Q: What does HSE06 give for In$_{3}$Ir$_{3}$ZrHf$_{2}$Mg$_{3}$ (Imm2)?
A: The mean distance from Hf to its 8 nearest neighbours is 2.839 Å.

Q: What does HSE06 give for LaTiPd2Zn (I-4m2)?
A: The energy of formation is -0.61 eV/atom.

Task: estimate the PBEsol result for AlSc$_{2}$N$_{3}$ (Cmcm).
Answer: transverse speed of sound in a polycrystal 6.202 km/s and elastic Debye temperature 936.3 K

Q: What does MACE-MPA-0 (machine-learned potential) give for IrCaGe$_{2}$ (R$\bar{3}$m) (remark: without LO-TO splitting)?
A: The top optical phonon is 181 cm-1.

Q: What does r²SCAN give for D019 Rh$_{3}$Mo (P6$_{3}$/mmc)?
A: The lowest optical phonon at the zone centre (negative if imaginary) is 108.8 cm⁻¹.

Q: What does r²SCAN give for ordered SrSb$_{2.5}$As$_{0.5}$ (Cm)?
A: The volume is 32.9 Å³/atom.

Q: What does r²SCAN give for tetragonal GaAsS4 (I-4, no. 82)?
A: The mean electron mass is 0.85 m_e.

Q: What does optPBE-vdW give for ordered Cd$_{0.5}$Zn$_{0.5}$GeAs$_{2}$ (I$\bar{4}$)?
A: The volume is 25.3 Å³/atom.

Q: What does HSE06 give for AlScN2 (P-4m2)?
A: The theoretical smallest direct gap is 4.256 eV.

Q: What does HSE06 give for theta-MnN (I4/mmm)?
A: The volume is 9.4 Å³/atom.

Task: estimate the PET-OMat-S (machine-learned potential) result for RbAgSeTe2 (C2/c).
Answer: volume 35.0 Å³/atom

Task: estimate the PBEsol result for AlNb$_{2}$C (R$\bar{3}$m) (+3% equibiaxial strain in (0001)).
Answer: volume 15.1 Å³/atom

Task: estimate the r²SCAN+rVV10 result for V2InN (P63/mmc).
Answer: density of states within about 0.2 eV of the Fermi level 0.731 states/eV per atom

Q: What does PET-OMat-S (machine-learned potential) give for PtNi$_{5}$B$_{6}$ (Cm)?
A: The lowest optical phonon at the zone centre (negative if imaginary) is 115.6 cm⁻¹.

Task: estimate the optB86b-vdW result for ZrSi2-type HfGe$_{2}$ (uniaxial strain ∥ [001]: +1%).
Answer: density of states within about 0.2 eV of the Fermi level 0.279 states/eV per atom

Task: estimate the PET-OMAD-S (machine-learned potential) result for AlNb$_{2}$ZrC$_{2}$ (P6$_{3}$/mmc).
Answer: volume 13.9 Å³/atom

Q: What does HSE06 give for PdSrSi (P6$_{3}$/mmc)?
A: The density of states within about 0.2 eV of the Fermi level is 0.717 states/eV per atom, the elastic constant C11 is 91.41 GPa, the elastic constant C12 is 106.5 GPa, the elastic constant C13 is 42.29 GPa, the elastic constant C33 is 76.95 GPa and the elastic constant C44 is 24.58 GPa.

Task: estimate the PBEsol result for InGaAl2AsPSb2 (P1).
Answer: longitudinal speed of sound in a polycrystal 4.686 km/s, transverse speed of sound in a polycrystal 2.607 km/s and elastic Debye temperature 290.6 K

Q: What does vdW-DF3-opt1 give for AuRhIn2 (P4/mmm) (on the lattice of IrRhIn2)?
A: The density of states within about 0.2 eV of the Fermi level is 0.397 states/eV per atom and the mean Fermi velocity is 7.531 10⁵ m/s.

Task: estimate the PBEsol+D3(BJ) result for SrCuP (F-43m).
Answer: energy of formation -0.37 eV/atom

Task: estimate the LDA result for CuCsCl$_{2}$ (P4/nmm).
Answer: theoretical smallest direct gap 1.909 eV

Task: estimate the r²SCAN result for Cs$_{6}$OTe$_{2}$ (P$\bar{3}$m1).
Answer: density 4.559 g/cm³, mean distance to the nearest neighbour 3.108 Å, lattice constant a 8.244 Å, lattice constant c 6.614 Å and mean distance from the Cs site to its first shell of neighbours 2.875 Å

Q: What does r²SCAN+D3(BJ) give for Ta$_{2}$HfSnS$_{8}$ (P2/m)?
A: The lowest optical phonon at the zone centre (negative if imaginary) is 24.83 cm⁻¹.

Q: What does PBEsol give for Ta2WSi6 (C222)?
A: The density of states within about 0.2 eV of the Fermi level is 0.295 states/eV per atom.